Calculated properties

r²SCAN predicts that GeSi5 in P3m1 has a Hill shear modulus of 67.63 GPa, an isotropic Young's modulus in the Voigt–Reuss–Hill (VRH) scheme of 163.4 GPa, a single-crystal elastic constant C11 of 191.8 GPa, a single-crystal elastic constant C12 of 49.07 GPa and a single-crystal elastic constant C13 of 39.42 GPa.
r2SCAN+rVV10 predicts that TaSTe in P-6m2 has a density of states at the Fermi energy of 1.125 states/eV per atom.
rev-vdW-DF2 predicts that Janus SnSSe has a formation energy from the elements of -0.41 eV per atom.
PBEsol predicts that ordered TiSi0.5Ge0.5 in Pmmm has a cell volume per atom of 14.9 A^3/atom.
LDA predicts that Li2SeO in P63mc has a cell volume per atom of 12.5 A^3/atom.
PBEsol gives CdAlGaS4 in I-4 (-3% biaxial strain in the (110) plane) (remark: doubtful) a d_min(Ga–first shell) of 2.285 Å and a maximum first-shell bond length around gallium of 2.301 Å.
PET-OMat-S (machine-learned potential) gives ordered Zn0.5Hg0.5Se0.5Te0.5 in R3m a cell volume per atom of 30.1 A^3/atom.
PBEsol gives Bi2RuFeO6 in R3 (+1% (0001) biaxial strain) a cell volume per atom of 12.1 A^3/atom.
GLLB-SC gives SnSi5Ge6 in Pm (+1.6% uniaxial deformation along [100], cell otherwise fixed) a computed minimum direct energy gap of 0.580 eV.
PBEsol gives DyAlO3 in R-3c a maximum local spin moment of 4.832 μ_B. When DyAlO3 (orthorhombic perovskite, Pnma) is measured, the ordered moment is 9.2 μB (for Dy).
r²SCAN predicts that semi-Heusler MnCuSb (remark: not the ground state) has a cell volume per atom of 18.8 A^3/atom.
PBEsol predicts that Al6P5As in P-4m2 has an a-axis lattice constant of 3.894 Å, a lattice parameter c of 16.51 Å, a theoretical density of 2.599 g/cm³, a ⟨dNN⟩ of 2.379 Å, a d_min(P–first shell) of 2.374 Å and a maximum first-shell bond length around phosphorus of 2.375 Å.